DFT results

formula, case, functional, remark, result
In-doped wurtzite Zn0.67Mg0.33O with In on 4.17% of cation sites and charge-compensating vacancies on 2.08% of cation sites, "cell and ions relaxed to zero stress, one Zn29Mg16In2O48 SQS cell, single ferroelectric domain", r2SCAN+rVV10, not checked against measurements; functionals disagree widely, 33 component of the piezoelectric stress tensor e 1.79 C/m²
"sodium- and scandium-codoped wurtzite ZnO, with 8.33% and 8.33% of cation sites occupied, respectively", "cell and ions relaxed to zero stress, one Zn40Na4Sc4O48 SQS cell, single ferroelectric domain", HSE06, not checked against measurements, "33 component of the piezoelectric stress tensor e 1.25 C/m²; 31 component of the piezoelectric stress tensor e -0.54 C/m²; 15 component of the piezoelectric stress tensor e -0.38 C/m²; e31,f piezoelectric coefficient of a substrate-clamped film -1.25 C/m²"
"Al,Cl-codoped polar orthorhombic Hf0.5Zr0.5O2 (Pca2₁) with Al on 6.25% of cation sites and Cl on 3.12% of anion sites", "no applied stress, random alloy modelled by one Hf15Zr15Al2O62Cl2 SQS, single-domain, axis convention: 1 the longest axis, 3 parallel to P on the fluorite-referenced branch", LDA, not checked against measurements, 33 component of the piezoelectric stress tensor e -1.92 C/m²; 31 component of the piezoelectric stress tensor e -2.02 C/m²; 32 component of the piezoelectric stress tensor e -1.95 C/m²; 15 component of the piezoelectric stress tensor e -0.33 C/m²; 24 component of the piezoelectric stress tensor e 0.61 C/m²
Pca2₁ Hf0.5Zr0.5O2 with La on 6.25% and W on 3.12% of the cation sites, "no applied stress, random alloy modelled by one Zr15Hf14La2WO64 SQS, single-domain, axis convention: 1 the longest axis, 3 parallel to P on the fluorite-referenced branch", LDA, not checked against measurements, 33 component of the piezoelectric stress tensor e -1.79 C/m²; 31 component of the piezoelectric stress tensor e -1.51 C/m²; 32 component of the piezoelectric stress tensor e -1.51 C/m²; 15 component of the piezoelectric stress tensor e -0.18 C/m²; 24 component of the piezoelectric stress tensor e 0.75 C/m²
polar orthorhombic (Pca21) Hf0.5Zr0.5O2 with Ge on 3.12% of the cation sites and Ce on 3.12% of the cation sites, "stress-free, one quasi-random Hf15Zr15GeCeO64 cell, single domain, axis 1 the long one and 3 along the polarization as counted from fluorite", PBEsol, not checked against measurements, 33 component of the piezoelectric stress tensor e -1.53 C/m²; 31 component of the piezoelectric stress tensor e -1.68 C/m²; 32 component of the piezoelectric stress tensor e -1.61 C/m²; 15 component of the piezoelectric stress tensor e -0.25 C/m²; 24 component of the piezoelectric stress tensor e 0.76 C/m²
wurtzite GaN with Zn on 12.5% of the cation sites and Ge on 12.5% of the cation sites, "stress-free, one quasi-random Ga36Zn6Ge6N48 cell, single domain", PBEsol, not checked against measurements, "33 component of the piezoelectric stress tensor e 0.69 C/m²; 31 component of the piezoelectric stress tensor e -0.42 C/m²; 15 component of the piezoelectric stress tensor e -0.28 C/m²; e31,f piezoelectric coefficient of a substrate-clamped film -0.60 C/m²"
"Gd–Ti co-doped polar o-phase Hf0.5Zr0.5O2 (Pca2_1) with Gd on 6.25% and Ti on 3.12% of cation sites, compensated by vacancies on 1.56% of O sites", "no applied stress, random alloy modelled by one Zr15Hf14Gd2TiO63 SQS, single-domain, axis convention: 1 the longest axis, 3 parallel to P on the fluorite-referenced branch", PBEsol, not checked against measurements; functionals disagree widely, 33 component of the piezoelectric stress tensor e -1.17 C/m²
wurtzite GaN with Sr on 4.17% of the cation sites and Ge on 4.17% of the cation sites, "stress-free, one quasi-random Ga44Sr2Ge2N48 cell, single domain", r2SCAN, not checked against measurements, "33 component of the piezoelectric stress tensor e 0.71 C/m²; 31 component of the piezoelectric stress tensor e -0.37 C/m²; 15 component of the piezoelectric stress tensor e -0.30 C/m²; e31,f piezoelectric coefficient of a substrate-clamped film -0.56 C/m²"
"polar orthorhombic (Pca21) HfO2 with Mg on 3.12% of the cation sites, compensating vacancies on 1.56% of the O sites and uncompensated vacancies on 3.12% of the O sites", "stress-free, one quasi-random Hf31MgO61 cell, single domain, axis 1 the long one and 3 along the polarization as counted from fluorite", HSE06, not checked against measurements, 33 component of the piezoelectric stress tensor e -1.37 C/m²; 31 component of the piezoelectric stress tensor e -1.66 C/m²; 32 component of the piezoelectric stress tensor e -1.29 C/m²; 15 component of the piezoelectric stress tensor e -0.30 C/m²; 24 component of the piezoelectric stress tensor e 0.50 C/m²
Pca2₁ Hf0.5Zr0.5O2 with Ba on 6.25% and W on 6.25% of the cation sites, "no applied stress, random alloy modelled by one Hf14Zr14Ba2W2O64 SQS, single-domain, axis convention: 1 the longest axis, 3 parallel to P on the fluorite-referenced branch", HSE06, not checked against measurements, 33 component of the piezoelectric stress tensor e -2.14 C/m²; 31 component of the piezoelectric stress tensor e -3.74 C/m²; 32 component of the piezoelectric stress tensor e -2.12 C/m²; 15 component of the piezoelectric stress tensor e -0.61 C/m²; 24 component of the piezoelectric stress tensor e 0.47 C/m²
Pca2₁ ZrO2 with La on 12.5% and Mo on 6.25% of the cation sites, "no applied stress, random alloy modelled by one Zr26La4Mo2O64 SQS, single-domain, axis convention: 1 the longest axis, 3 parallel to P on the fluorite-referenced branch", PBEsol, not checked against measurements, 33 component of the piezoelectric stress tensor e -1.89 C/m²; 31 component of the piezoelectric stress tensor e -1.98 C/m²; 32 component of the piezoelectric stress tensor e -1.44 C/m²; 15 component of the piezoelectric stress tensor e -0.16 C/m²; 24 component of the piezoelectric stress tensor e 0.79 C/m²
"beryllium- and zirconium-codoped wurtzite GaN, with 25% and 25% of cation sites occupied, respectively", "cell and ions relaxed to zero stress, one Ga24Be12Zr12N48 SQS cell, single ferroelectric domain", PBEsol, not checked against measurements, "33 component of the piezoelectric stress tensor e 1.69 C/m²; 31 component of the piezoelectric stress tensor e -0.42 C/m²; 15 component of the piezoelectric stress tensor e -0.16 C/m²; e31,f piezoelectric coefficient of a substrate-clamped film -1.20 C/m²"
Pca2₁ HfO2 with Ca on 6.25% and Ta on 12.5% of the cation sites, "no applied stress, random alloy modelled by one Hf26Ta4Ca2O64 SQS, single-domain, axis convention: 1 the longest axis, 3 parallel to P on the fluorite-referenced branch", PBEsol, not checked against measurements, 33 component of the piezoelectric stress tensor e -1.25 C/m²; 31 component of the piezoelectric stress tensor e -1.55 C/m²; 32 component of the piezoelectric stress tensor e -1.36 C/m²; 15 component of the piezoelectric stress tensor e -0.10 C/m²; 24 component of the piezoelectric stress tensor e 1.05 C/m²
polar orthorhombic (Pca21) HfO2 with Se on 1.56% of the anion sites, "stress-free, Hf32O63Se cell, single domain, axis 1 the long one and 3 along the polarization as counted from fluorite", LDA, not checked against measurements, 33 component of the piezoelectric stress tensor e -1.49 C/m²; 31 component of the piezoelectric stress tensor e -1.26 C/m²; 32 component of the piezoelectric stress tensor e -1.37 C/m²; 15 component of the piezoelectric stress tensor e -0.17 C/m²; 24 component of the piezoelectric stress tensor e 0.73 C/m²
"magnesium- and tin-codoped wurtzite GaN, with 16.7% and 16.7% of cation sites occupied, respectively", "cell and ions relaxed to zero stress, one Ga32Mg8Sn8N48 SQS cell, single ferroelectric domain", HSE06, not checked against measurements, "33 component of the piezoelectric stress tensor e 1.04 C/m²; 31 component of the piezoelectric stress tensor e -0.48 C/m²; 15 component of the piezoelectric stress tensor e -0.33 C/m²; e31,f piezoelectric coefficient of a substrate-clamped film -0.79 C/m²"
Pca2₁ Hf0.5Zr0.5O2 with Sc on 9.38% and P on 9.38% of the cation sites, "no applied stress, random alloy modelled by one Hf13Zr13Sc3P3O64 SQS, single-domain, axis convention: 1 the longest axis, 3 parallel to P on the fluorite-referenced branch", r2SCAN+rVV10, not checked against measurements, 33 component of the piezoelectric stress tensor e -0.33 C/m²; 31 component of the piezoelectric stress tensor e -0.84 C/m²; 32 component of the piezoelectric stress tensor e -1.08 C/m²; 15 component of the piezoelectric stress tensor e 0.00 C/m²; 24 component of the piezoelectric stress tensor e 0.85 C/m²
Pca2₁ ZrO2 with Mg on 6.25% and W on 6.25% of the cation sites, "no applied stress, random alloy modelled by one Zr28Mg2W2O64 SQS, single-domain, axis convention: 1 the longest axis, 3 parallel to P on the fluorite-referenced branch", r2SCAN, not checked against measurements, 33 component of the piezoelectric stress tensor e -1.81 C/m²; 31 component of the piezoelectric stress tensor e -2.90 C/m²; 32 component of the piezoelectric stress tensor e -2.11 C/m²; 15 component of the piezoelectric stress tensor e -0.43 C/m²; 24 component of the piezoelectric stress tensor e 0.70 C/m²
polar orthorhombic ZrO2 (space group 29) with cation-site Nd at 6.25% and compensating O vacancies on 1.56% of the O sublattice, "film orientation (111), biaxial strain +2%, alloy model: one Zr30Nd2O63 SQS, domain state: single, tensor axes: 1 = long axis, 3 = P direction from the fluorite reference", r2SCAN, not checked against measurements, 33 component of the piezoelectric stress tensor e -1.84 C/m²; 31 component of the piezoelectric stress tensor e -3.26 C/m²; 32 component of the piezoelectric stress tensor e -2.61 C/m²; 15 component of the piezoelectric stress tensor e -0.49 C/m²; 24 component of the piezoelectric stress tensor e 0.71 C/m²
"calcium- and zirconium-codoped wurtzite GaN, with 16.7% and 16.7% of cation sites occupied, respectively", "(0001) film, -2% epitaxial strain, one Ga32Ca8Zr8N48 SQS supercell, single-domain state", r2SCAN+rVV10, not checked against measurements, "33 component of the piezoelectric stress tensor e 0.93 C/m²; 31 component of the piezoelectric stress tensor e -0.74 C/m²; 15 component of the piezoelectric stress tensor e -0.47 C/m²; e31,f piezoelectric coefficient of a substrate-clamped film -1.17 C/m²"
Ge-doped wurtzite Zn0.67Mg0.33O with Ge on 4.17% of cation sites and charge-compensating vacancies on 4.17% of cation sites, "cell and ions relaxed to zero stress, one Zn28Mg16Ge2O48 SQS cell, single ferroelectric domain", HSE06, not checked against measurements, "33 component of the piezoelectric stress tensor e 1.36 C/m²; 31 component of the piezoelectric stress tensor e -0.49 C/m²; 15 component of the piezoelectric stress tensor e -0.38 C/m²; e31,f piezoelectric coefficient of a substrate-clamped film -1.20 C/m²"
polar orthorhombic (Pca21) Hf0.5Zr0.5O2 with Al on 6.25% of the cation sites and F on 3.12% of the anion sites, "stress-free, one quasi-random Hf15Zr15Al2O62F2 cell, single domain, axis 1 the long one and 3 along the polarization as counted from fluorite", HSE06, not checked against measurements, 33 component of the piezoelectric stress tensor e -1.44 C/m²; 31 component of the piezoelectric stress tensor e -2.55 C/m²; 32 component of the piezoelectric stress tensor e -1.69 C/m²; 15 component of the piezoelectric stress tensor e -0.52 C/m²; 24 component of the piezoelectric stress tensor e 0.45 C/m²
Pca2₁ Hf0.5Zr0.5O2 with Y on 12.5% and Mo on 6.25% of the cation sites, "no applied stress, random alloy modelled by one Hf13Zr13Y4Mo2O64 SQS, single-domain, axis convention: 1 the longest axis, 3 parallel to P on the fluorite-referenced branch", PBEsol, not checked against measurements, 33 component of the piezoelectric stress tensor e -1.69 C/m²; 31 component of the piezoelectric stress tensor e -2.03 C/m²; 32 component of the piezoelectric stress tensor e -1.69 C/m²; 15 component of the piezoelectric stress tensor e -0.31 C/m²; 24 component of the piezoelectric stress tensor e 0.70 C/m²
ferroelectric orthorhombic ZrO2 (space group Pca21) with 3.12% of the anion sites occupied by Se, "0 GPa, relaxed Zr32O62Se2 supercell, single domain, 1-axis on the long axis, 3-axis on the polarization vector as defined from cubic fluorite", r2SCAN+rVV10, not checked against measurements, 33 component of the piezoelectric stress tensor e -1.87 C/m²; 31 component of the piezoelectric stress tensor e -1.44 C/m²; 32 component of the piezoelectric stress tensor e -2.40 C/m²; 15 component of the piezoelectric stress tensor e -0.24 C/m²; 24 component of the piezoelectric stress tensor e 0.60 C/m²
polar orthorhombic (Pca21) Hf0.25Zr0.75O2 with Si on 6.25% of the cation sites, "stress-free, one quasi-random Zr23Hf7Si2O64 cell, single domain, axis 1 the long one and 3 along the polarization as counted from fluorite", HSE06, not checked against measurements; the polar phase is strongly distorted; a more distorted form of the stress-free polar phase is lower, 33 component of the piezoelectric stress tensor e -2.28 C/m²; 31 component of the piezoelectric stress tensor e -2.94 C/m²; 32 component of the piezoelectric stress tensor e -1.70 C/m²; 15 component of the piezoelectric stress tensor e -0.62 C/m²; 24 component of the piezoelectric stress tensor e 0.70 C/m²